Relaxed structures from a DFT study of interstitial O in a stack of amorphous Al2O3 between Ru(0001) electrodes

They can include metastable forms and reference structures, such as a clean host or a free molecule. Learned potentials proposed many of the starting structures, and made any amorphous part.

A periodic cell (Al56O85Ru75), relaxed in HSE06:
216
Lattice="9.7515 0 0 0.3751 9.7442 0 0.039 -0.5959 27.3026" pbc="T T T"
Ru 3.389 0.364 0.049
Ru 8.624 1.661 0.038
Ru 9.422 4.194 0.034
Ru 4.83 5.486 0.011
Ru 7.556 6.226 0.003
Ru 0.403 6.774 0.045
Ru 3.028 7.511 0.021
Ru 6.045 0.993 0.078
Ru 1.526 2.293 0.07
Ru 4.068 2.889 0.052
Ru 2.2 4.953 0.068
Ru 5.611 8.148 0.063
Ru 8.253 3.146 2.039
Ru 6.383 5.11 2.025
Ru 7.137 7.712 2.044
Ru 9.762 8.348 2.042
Ru 2.626 9.016 2.043
Ru 7.518 0.556 2.068
Ru 0.374 1.192 2.058
Ru 3.006 1.864 2.122
Ru 5.625 2.523 2.077
Ru 1.11 3.79 2.131
Ru 3.749 4.44 2.089
Ru 9.018 5.751 2.062
Ru 1.88 6.415 2.066
Ru 4.497 7.038 2.064
Ru 5.258 9.648 2.063
Ru 3.371 0.35 4.185
Ru 6.027 1.001 4.187
Ru 8.635 1.642 4.184
Ru 1.516 2.27 4.22
Ru 4.131 2.943 4.191
Ru 6.761 3.59 4.163
Ru 9.366 4.239 4.181
Ru 2.271 4.891 4.189
Ru 4.898 5.547 4.17
Ru 7.505 6.195 4.162
Ru 0.375 6.833 4.176
Ru 3.019 7.502 4.16
Ru 5.624 8.132 4.165
Ru 8.269 8.799 4.169
Ru 1.142 9.442 4.194
Ru 4.88 -0.095 6.26
Ru 7.505 0.575 6.329
Ru 0.36 1.205 6.339
Ru 5.655 2.483 6.293
Ru 8.281 3.152 6.323
Ru 1.116 3.81 6.33
Ru 3.76 4.472 6.303
Ru 6.381 5.092 6.27
Ru 9.012 5.732 6.253
Ru 1.89 6.409 6.267
Ru 4.503 7.035 6.337
Ru 7.1 7.7 6.282
Ru 9.783 8.357 6.275
Ru 2.63 9.004 6.32
Ru 2.998 1.852 6.354
Ru 5.93 0.941 8.333
Ru 4.154 2.988 8.309
Ru 6.711 3.598 8.284
Ru 2.262 4.898 8.325
Ru 7.534 6.248 8.261
Ru 0.349 6.849 8.323
Ru 2.943 7.476 8.316
Ru 5.586 8.205 8.336
Ru 8.282 8.705 8.268
Ru 1.203 9.43 8.325
Ru 3.384 0.305 8.351
Ru 8.624 1.627 8.405
Ru 1.474 2.294 8.376
Ru 9.452 4.222 8.362
Ru 4.977 5.457 8.367
O 8.634 7.197 9.793
O 4.762 -0.033 9.875
O 5.934 4.17 10.03
O 8.524 1.35 10.478
Al 2.496 4.19 10.675
O 1.429 2.678 11.077
Al 9.397 2.723 11.098
O 8.769 4.438 11.161
Al 6.945 4.68 11.343
Al 7.851 7.48 11.303
O 7.162 9.035 11.441
Al 5.122 0.096 11.64
O 6.491 6.376 11.656
O 3.818 3.792 11.904
Al 7.757 0.733 11.996
O 1.692 5.214 11.985
O 6.155 1.465 12.238
O 3.786 1.188 12.44
Al 9.739 5.424 12.352
Al 2.23 1.976 12.48
O 8.982 6.987 12.556
O 8.96 2.157 12.776
Al 5.165 2.844 12.777
O 4.773 8.601 12.763
O 6.73 3.836 12.86
Al 5.517 6.998 13.025
O 1.494 0.543 13.232
O 8.484 -0.273 13.326
Al 2.92 4.734 13.262
O 4.129 6.07 13.504
Al 3.156 -0.151 13.694
O 2.269 3.074 13.835
O 9.376 4.606 13.884
Al 9.626 0.856 14.043
Al 8.051 3.37 14.129
O 6.82 7.277 14.232
Al 8.525 7.964 14.202
O 4.764 3.286 14.461
O 2.19 5.388 14.789
O 3.146 8.298 14.997
O 8.454 1.83 15.117
O 9.896 7.152 15.075
O 3.609 0.844 15.197
Al 0.487 5.384 15.232
Al 3.5 6.509 15.237
Al 3.248 2.617 15.277
O 0.427 -0.005 15.578
O 7.234 4.17 15.554
Al 5.46 4.249 15.901
O 5.128 6.049 15.88
O 7.821 8.812 15.887
Al 6.49 7.406 15.994
Al 1.179 8.068 16.191
Al 7.65 0.806 16.395
Al 3.786 9.324 16.395
O 1.812 2.394 16.456
O 3.888 3.652 16.672
O 9.653 4.868 16.723
O 2.503 6.885 16.824
Al 0.784 1.092 16.905
O 5.231 8.457 16.918
O 6.193 1.503 16.961
Al 7.998 4.636 17.161
O 7.433 6.5 17.359
O 2.01 -0.157 17.575
O 8.983 1.227 17.762
O 6.191 4.106 17.752
O 10.079 8.093 17.783
Al 2.637 3.113 17.856
Al 5.619 2.397 18.3
Al 2.964 6.263 18.377
Al 8.531 7.52 18.363
O 3.848 1.926 18.626
Al 5.615 7.926 18.551
O 4.713 6.388 18.669
O 8.533 3.971 18.883
O 2.512 4.651 18.88
O 1.15 2.569 19.021
O 7.228 8.579 18.983
Al 1.485 8.78 19.012
Al 5.666 5.029 19.169
Al 9.079 2.258 19.262
O 6.764 1.634 19.643
O 2.525 7.463 19.572
O 4.931 8.944 19.791
O 9.02 6.741 19.909
O 5.14 3.623 20.008
Al 1.607 3.84 20.175
Al 6.192 0 20.274
Al 3.435 1.455 20.267
Al 8.473 5.068 20.34
O 6.719 5.813 20.297
O 10.046 9.099 20.251
O 2.244 0.163 20.496
Al 3.557 8.235 20.822
Al 6.26 2.768 20.987
O 9.411 1.783 21.09
O 2.72 2.877 21.156
O 0.493 4.712 21.22
Al 8.912 8.031 21.215
O 4.891 1.1 21.277
O 7.756 3.73 21.263
Al 0.724 0.344 21.613
O 7.62 9.264 21.627
O 4.816 7.253 21.774
Al 6.281 6.251 21.969
O 2.556 8.078 22.328
Al 8.433 2.56 22.43
O 7.974 6.754 22.372
O 6.503 2.32 22.68
O 9.874 8.779 22.676
Al 2.666 2.706 22.898
O 1.669 1.257 23.046
Al 0.597 4.766 23.01
Al 5.083 0.94 23.081
O 5.923 5.011 23.156
Al 7.946 -0.188 23.442
Al 4.119 7.723 23.38
O 4.224 2.419 23.601
O 9.119 3.727 23.618
O 2.158 4.218 23.6
O 3.812 -0.242 23.679
Al 1.47 7.743 23.702
O 8.678 1.363 23.771
O 0.413 6.319 23.785
O 6.289 0.181 24.043
Al 5.665 3.437 23.957
Al 8.471 6.671 24.093
O 5.692 7.386 24.204
O 2.996 6.732 24.363
Al 2.331 0.379 24.473
O 8.269 8.271 24.764
Al 5.905 5.817 24.954
O 1.574 8.919 25.005
Al 8.568 2.669 25.061
Al 2.897 5.099 25.064
O 6.82 2.999 25.201
O 4.644 4.577 25.159
O 7.629 5.651 25.183
Al 6.487 8.65 25.229
O 2.899 1.28 25.858
Ru 6.779 2.968 27.294
Ru 8.304 8.219 27.281
Ru 1.197 8.825 27.262

A periodic cell (Al56O84Ru75), relaxed in HSE06:
215
Lattice="9.7515 0 0 0.3751 9.7442 0 0.039 -0.5959 27.3026" pbc="T T T"
Ru 8.617 1.671 0.039
Ru 9.413 4.2 0.034
Ru 4.823 5.494 0.011
Ru 7.549 6.236 0.006
Ru 0.396 6.783 0.049
Ru 3.018 7.519 0.026
Ru 3.381 0.373 0.054
Ru 6.036 0.999 0.081
Ru 1.515 2.302 0.074
Ru 4.059 2.898 0.055
Ru 2.193 4.962 0.071
Ru 5.602 8.161 0.067
Ru 8.245 3.155 2.041
Ru 6.375 5.118 2.027
Ru 7.128 7.72 2.048
Ru 9.754 8.356 2.046
Ru 2.618 9.025 2.048
Ru 7.51 0.565 2.071
Ru 0.365 1.2 2.062
Ru 2.998 1.872 2.126
Ru 5.617 2.532 2.079
Ru 1.101 3.799 2.134
Ru 3.741 4.449 2.091
Ru 9.009 5.759 2.066
Ru 1.872 6.423 2.07
Ru 4.489 7.046 2.068
Ru 5.25 9.657 2.067
Ru 3.364 0.358 4.189
Ru 6.018 1.01 4.191
Ru 8.626 1.652 4.188
Ru 1.507 2.281 4.224
Ru 4.123 2.953 4.195
Ru 6.753 3.598 4.165
Ru 9.358 4.246 4.185
Ru 2.263 4.898 4.193
Ru 4.89 5.555 4.174
Ru 7.496 6.201 4.167
Ru 0.365 6.842 4.178
Ru 3.011 7.511 4.162
Ru 5.615 8.141 4.169
Ru 8.262 8.807 4.172
Ru 1.133 9.451 4.198
Ru 4.873 -0.087 6.263
Ru 7.496 0.583 6.33
Ru 0.353 1.214 6.341
Ru 5.647 2.493 6.298
Ru 8.271 3.161 6.331
Ru 1.108 3.82 6.336
Ru 3.749 4.48 6.311
Ru 6.372 5.096 6.275
Ru 9.006 5.739 6.257
Ru 1.882 6.418 6.266
Ru 4.495 7.042 6.342
Ru 7.091 7.707 6.286
Ru 9.776 8.364 6.278
Ru 2.623 9.012 6.324
Ru 2.991 1.862 6.359
Ru 5.925 0.948 8.335
Ru 4.142 2.995 8.316
Ru 6.702 3.606 8.293
Ru 2.253 4.916 8.342
Ru 7.524 6.255 8.264
Ru 0.342 6.858 8.326
Ru 2.935 7.483 8.319
Ru 5.579 8.211 8.338
Ru 8.273 8.713 8.271
Ru 1.198 9.443 8.328
Ru 3.377 0.314 8.356
Ru 8.616 1.626 8.403
Ru 1.471 2.296 8.378
Ru 9.437 4.228 8.376
Ru 4.967 5.471 8.37
O 8.632 7.205 9.787
O 4.768 -0.032 9.878
O 5.958 4.134 10.062
O 8.533 1.329 10.472
Al 2.475 4.178 10.657
O 1.43 2.664 11.073
Al 9.398 2.706 11.097
O 8.8 4.418 11.153
Al 7.885 7.451 11.32
Al 6.985 4.664 11.358
O 7.18 9.007 11.449
Al 5.147 0.082 11.635
O 6.513 6.357 11.662
O 3.775 3.799 11.902
Al 7.774 0.711 11.992
O 6.175 1.451 12.231
Al 9.899 5.384 12.325
O 3.813 1.202 12.444
Al 2.244 1.97 12.472
O 9.036 6.937 12.546
O 8.971 2.129 12.769
Al 5.17 2.827 12.766
O 4.785 8.596 12.754
O 6.74 3.819 12.873
Al 5.521 6.984 13.013
O 1.517 0.529 13.218
Al 2.888 4.725 13.257
O 8.884 9.443 13.318
O 4.107 6.069 13.475
Al 3.175 -0.157 13.69
O 2.254 3.06 13.833
O 9.386 4.586 13.874
Al 9.646 0.839 14.027
Al 8.063 3.36 14.134
O 6.834 7.259 14.218
Al 8.555 7.922 14.175
O 4.756 3.286 14.442
O 2.2 5.366 14.804
O 3.173 8.289 14.98
O 8.483 1.815 15.11
O 9.917 7.134 15.072
O 3.615 0.837 15.198
Al 0.485 5.365 15.223
Al 3.507 6.504 15.224
Al 3.248 2.608 15.269
O 0.443 -0.017 15.571
O 7.23 4.138 15.587
Al 5.456 4.24 15.884
O 5.137 6.034 15.855
O 7.854 8.781 15.877
Al 6.51 7.397 15.981
Al 1.179 8.056 16.195
Al 7.691 0.771 16.37
Al 3.802 9.301 16.387
O 1.824 2.398 16.459
O 3.907 3.631 16.66
O 9.647 4.865 16.717
O 2.517 6.893 16.814
Al 0.807 1.084 16.892
O 6.21 1.449 16.892
O 5.251 8.438 16.908
Al 8 4.629 17.183
O 7.433 6.494 17.364
O 2.032 -0.156 17.569
O 9.01 1.232 17.764
O 6.172 4.055 17.825
O 10.091 8.1 17.786
Al 2.654 3.124 17.856
Al 5.635 2.325 18.22
Al 2.972 6.278 18.372
Al 8.539 7.525 18.362
Al 5.646 7.895 18.543
O 3.883 1.97 18.651
O 4.719 6.375 18.65
O 8.565 3.968 18.883
O 2.52 4.666 18.866
O 1.194 2.583 19.023
O 7.243 8.593 18.979
Al 1.5 8.795 19.02
Al 5.62 5.005 19.223
Al 9.152 2.277 19.25
O 6.65 1.659 19.633
O 2.53 7.466 19.572
O 4.937 8.919 19.767
O 9.034 6.747 19.904
O 5.036 3.755 20.229
Al 1.63 3.869 20.18
O 10.048 9.103 20.249
Al 6.159 0.002 20.28
Al 3.428 1.48 20.282
Al 8.477 5.077 20.333
O 6.733 5.837 20.27
O 2.24 0.171 20.465
Al 3.567 8.242 20.816
Al 6.23 2.812 20.99
O 9.412 1.79 21.071
O 2.686 2.872 21.177
O 7.75 3.74 21.25
O 0.496 4.722 21.216
Al 8.905 8.042 21.205
O 4.842 1.048 21.303
O 7.242 -0.463 21.616
Al 0.728 0.342 21.611
O 4.818 7.257 21.779
Al 6.278 6.238 21.95
O 2.557 8.107 22.32
Al 8.421 2.562 22.413
O 7.962 6.765 22.363
O 6.49 2.319 22.666
O 9.866 8.783 22.67
Al 2.654 2.704 22.915
Al 0.59 4.769 23.007
Al 5.063 0.934 23.091
O 1.664 1.248 23.051
O 5.939 5.017 23.165
Al 7.936 -0.183 23.433
Al 4.117 7.727 23.384
O 4.215 2.419 23.612
O 9.106 3.73 23.605
O 2.144 4.215 23.614
O 3.805 -0.247 23.715
Al 1.464 7.747 23.691
O 8.67 1.369 23.758
O 0.404 6.325 23.773
Al 5.658 3.436 23.949
O 6.282 0.185 24.041
Al 8.465 6.681 24.084
O 5.679 7.387 24.225
O 2.982 6.732 24.344
Al 2.317 0.373 24.486
O 8.264 8.278 24.758
Al 5.912 5.808 24.943
Al 8.559 2.673 25.05
O 1.558 8.912 25.008
Al 2.892 5.108 25.065
O 6.812 3.007 25.197
O 4.638 4.585 25.157
O 7.636 5.664 25.189
Al 6.484 8.654 25.23
O 2.883 1.289 25.863
Ru 6.772 2.977 27.293
Ru 8.296 8.227 27.286
Ru 1.188 8.83 27.266
